a single Cu adatom at a B step (with a triangular microfacet), with Ge in every second site of its edge, of Cu(111) by transition-state theory on RPBE with r²SCAN+rVV10's prefactor (remark: the same calculation in r2SCAN+rVV10 missed its lab check on barriers; the added element's arrangement is assumed) -> adatom jump rate per path on the terrace at 25 °C 4e+10 s⁻¹, adatom jump rate per path on the terrace at 100 °C 9e+10 s⁻¹
individual Ru adatom at the Co(0001) B-step with triangular microfacets by transition-state theory on RPBE (remark: the same calculation in r2SCAN+rVV10 missed its lab check on barriers; only a scale, as the barrier is under 3 kT) -> adatom jump rate per path on the terrace at 100 °C 1e+11 s⁻¹, adatom jump rate per path on the terrace at 250 °C 2.4e+11 s⁻¹, adatom jump rate per path on the terrace at 400 °C 3.8e+11 s⁻¹
isolated Rh adatom at an Ru-alloyed A-type step edge on Rh(111) (Ru in alternate edge sites) by transition-state theory on RPBE with PBEsol's prefactor (remark: the same calculation in r2SCAN+rVV10 missed its lab check on barriers; the slab's magnetism may be an artefact; the added element's arrangement is assumed) -> adatom jump rate per path on the terrace at 25 °C 2.3e+08 s⁻¹, adatom jump rate per path on the terrace at 100 °C 1.5e+09 s⁻¹, adatom jump rate per path on the terrace at 250 °C 1.3e+10 s⁻¹, adatom jump rate per path on the terrace at 400 °C 4.2e+10 s⁻¹
single gold adatom at an A-type step, with its square microfacet, on Al(111) by transition-state theory on PBEsol with r²SCAN+rVV10's prefactor (remark: the same calculation in r2SCAN+rVV10 missed its lab check on barriers; only a scale, as the barrier is under 3 kT) -> adatom jump rate per path on the terrace at 250 °C 1.4e+11 s⁻¹, adatom jump rate per path on the terrace at 400 °C 2.4e+11 s⁻¹
Ir/Ir(111), single adatom at a B-type step with alternating Ir and Ge edge atoms by transition-state theory on RPBE with r²SCAN+rVV10's prefactor (remark: the same calculation in r2SCAN+rVV10 missed its lab check on barriers; the adatom is metastable, as it's lower once it enters or rearranges the surface; the added element's arrangement is assumed) -> adatom jump rate per path on the terrace at 25 °C 8.3e+06 s⁻¹, adatom jump rate per path on the terrace at 100 °C 1e+08 s⁻¹, adatom jump rate per path on the terrace at 250 °C 1.8e+09 s⁻¹, adatom jump rate per path on the terrace at 400 °C 8.9e+09 s⁻¹
single Ru adatom at an A step (with a square microfacet), with Al in every third site of its edge, of Ru(0001) by transition-state theory on r²SCAN+rVV10 with PBEsol's prefactor (remark: this method missed its lab check on barriers; the slab's magnetism may be an artefact; the added element's arrangement is assumed) -> adatom jump rate per path on the terrace at 25 °C 1900 s⁻¹, adatom jump rate per path on the terrace at 100 °C 140000 s⁻¹, adatom jump rate per path on the terrace at 250 °C 1.8e+07 s⁻¹, adatom jump rate per path on the terrace at 400 °C 2.7e+08 s⁻¹
single Mo adatom at a close-packed Mo(110) step with Sb occupying half of the edge sites in alternation by transition-state theory on PBEsol with r²SCAN+rVV10's prefactor (remark: the same calculation in r2SCAN+rVV10 missed its lab check on barriers; the adatom is metastable, as it's lower once it enters or rearranges the surface; the added element's arrangement is assumed) -> adatom jump rate per path on the terrace at 25 °C 230 s⁻¹, adatom jump rate per path on the terrace at 100 °C 23000 s⁻¹, adatom jump rate per path on the terrace at 250 °C 4.4e+06 s⁻¹, adatom jump rate per path on the terrace at 400 °C 8e+07 s⁻¹
a single Ti adatom at an A step (with a square microfacet) of Ni(111) by transition-state theory on RPBE (remark: the same calculation in r2SCAN+rVV10 missed its lab check on barriers; only a scale, as the barrier is under 3 kT) -> adatom jump rate per path on the terrace at 250 °C 2.8e+11 s⁻¹, adatom jump rate per path on the terrace at 400 °C 4.8e+11 s⁻¹
single ruthenium adatom at an A-type step, with its square microfacet, on Pt(111) by transition-state theory on RPBE with PBEsol's prefactor (remark: the same calculation in r2SCAN+rVV10 missed its lab check on barriers; the adatom is metastable, as it's lower once it enters or rearranges the surface) -> adatom jump rate per path on the terrace at 25 °C 2e+09 s⁻¹, adatom jump rate per path on the terrace at 100 °C 8.7e+09 s⁻¹, adatom jump rate per path on the terrace at 250 °C 4.6e+10 s⁻¹, adatom jump rate per path on the terrace at 400 °C 1.2e+11 s⁻¹
a single Cu adatom at a B step (with a triangular microfacet) of Au(111) by transition-state theory on RPBE with r²SCAN+rVV10's prefactor (remark: the same calculation in r2SCAN+rVV10 missed its lab check on barriers) -> adatom jump rate per path on the terrace at 25 °C 7.8e+10 s⁻¹